Within HSE06 on r²SCAN+rVV10 geometries, W in place of Hf at the 180° domain wall on (010) in polar orthorhombic (Pca21) HfO2 (with the tetragonal pattern kept and the polar layers in register, charge +2, defect at (0, 0, 0) of the non-polar parent's cell, one defect per 53 Å² of wall, wall moving with oxygen staying in its cation tetrahedron) (remark: not checked against measurements; uncorrected for its images' field, which can attract the wall) is found to have a domain-wall step barrier through the defect, easier direction of 0.447 eV, a ΔE‡ of the domain-wall step through the defect, harder direction of 0.785 eV, an overall DW propagation barrier across the defect site (easier direction) of 0.966 eV and an overall activation energy for the domain wall to cross the defect, harder direction of 0.967 eV.
F_O substitutional defect at the 180° DW on (100) in tetragonal PbTiO3 (SrTiO3-clamped a and b axes, net charge +1 on the defect, crystal coordinates (0, 0.5, 0.5) in the non-polar parent cell, defect density on the wall 1 per 65 Å², wall moving as a whole flat front) was studied in PBEsol on r²SCAN+rVV10 geometries (remark: not checked against measurements; uncorrected for its images' field, which can attract the wall), where its domain-wall step barrier through the defect, easier direction equals 0.300 eV, its ΔE‡ of the domain-wall step through the defect, harder direction equals 0.356 eV, its overall DW propagation barrier across the defect site (easier direction) equals 0.395 eV and its overall activation energy for the domain wall to cross the defect, harder direction equals 0.395 eV.
Within r²SCAN on r²SCAN+rVV10 geometries, H⁺ bonded to N at the 180° (11-20) domain wall in wurtzite AlN (armchair inversion domain boundary, defect charge state +1, one defect per 107 Å² of wall area, wall kept planar as it moves) (remark: not checked against measurements; the defect partly reverses its neighbours; uncorrected for its images' field, which can attract the wall) is found to have a domain-wall step barrier through the defect, easier direction of 2.307 eV, a ΔE‡ of the domain-wall step through the defect, harder direction of 2.307 eV, an overall DW propagation barrier across the defect site (easier direction) of 2.499 eV and an overall activation energy for the domain wall to cross the defect, harder direction of 2.500 eV.
substitutional Mg_Hf defect at the (010) 180° domain wall of Pca2_1 HfO2 (opposite tetragonal-mode signs in the two domains, no polar-layer offset (locally Pbca), q = -2, defect at nonpolar parent coordinates (0, 0, 0), 53 Å² of DW per defect, DW motion with O crossing the cation plane) was studied in r²SCAN on r²SCAN+rVV10 geometries (remark: not checked against measurements; uncorrected for its images' field, which can attract the wall), where its domain-wall step barrier through the defect, easier direction equals 1.000 eV, its ΔE‡ of the domain-wall step through the defect, harder direction equals 1.052 eV, its overall DW propagation barrier across the defect site (easier direction) equals 1.017 eV and its overall activation energy for the domain wall to cross the defect, harder direction equals 1.052 eV.
wurtzite AlN with Ca replacing Al at the 180° domain wall on (21-30) (IDB* with kinks 2.5 u.c. apart, migration step = shift of the existing kinks, q = -1, A_wall = 82 Å² per defect) was studied in r²SCAN+rVV10 (remark: not checked against measurements; uncorrected for its images' field, which can attract the wall), where its domain-wall step barrier through the defect, easier direction equals 0.807 eV, its ΔE‡ of the domain-wall step through the defect, harder direction equals 0.842 eV, its overall DW propagation barrier across the defect site (easier direction) equals 1.298 eV and its overall activation energy for the domain wall to cross the defect, harder direction equals 1.334 eV.
Within LDA on r²SCAN+rVV10 geometries, substitutional Zr on the Hf site at the 90° head-to-tail (011) domain wall of orthorhombic Pca2_1 Hf0.5Zr0.5O2 (a twin that exchanges b and c, by the operation (a,c,b), cations ordered in planes that alternate along a, charge 0, defect at (0, 0, 0) of the non-polar parent's cell, one defect per 75 Å² of wall, wall moving with oxygen staying in its cation tetrahedron) (remark: not checked against measurements) is found to have a domain-wall step barrier through the defect, easier direction of 0.080 eV, a ΔE‡ of the domain-wall step through the defect, harder direction of 0.092 eV, an overall DW propagation barrier across the defect site (easier direction) of 0.098 eV, an overall activation energy for the domain wall to cross the defect, harder direction of 0.102 eV and a barrier to domain-wall motion in the defect-free reference, same wall area of 0.088 eV.
Within LDA on r²SCAN+rVV10 geometries, substitutional Al_Hf defect at the (010) 180° domain wall of Pca2_1 Hf0.5Zr0.5O2 (sign change of the tetragonal order parameter at a locally Pbca wall, polar sheets in register, layer-by-layer cation order along c, charge -1 defect at (x, y, z) = (0, 0, 0) of the nonpolar parent cell, one every 53 Å² of wall, O crosses the metal plane during wall migration) (remark: not checked against measurements; uncorrected for its images' field, which can attract the wall) is found to have a domain-wall step barrier through the defect, easier direction of 0.606 eV, a ΔE‡ of the domain-wall step through the defect, harder direction of 0.785 eV, an overall DW propagation barrier across the defect site (easier direction) of 0.949 eV and an overall activation energy for the domain wall to cross the defect, harder direction of 0.956 eV.
substitutional F_O defect at the (010) 180° domain wall of Pca2_1 Hf0.5Zr0.5O2 (same sign of tetragonal distortion in both domains, no polar-layer offset, cations layered along [001], defect of charge +1 at fractional coordinates (0.25, 0.75, 0.25) of the paraelectric parent, 3-coordinated oxygen site, wall area 53 Å² per defect, oxygen stays within its cation tetrahedron as the wall moves) was studied in LDA on r²SCAN+rVV10 geometries (remark: not checked against measurements; uncorrected for its images' field, which can attract the wall), where its domain-wall step barrier through the defect, easier direction equals 0.128 eV, its ΔE‡ of the domain-wall step through the defect, harder direction equals 0.162 eV, its overall DW propagation barrier across the defect site (easier direction) equals 0.146 eV and its overall activation energy for the domain wall to cross the defect, harder direction equals 0.162 eV.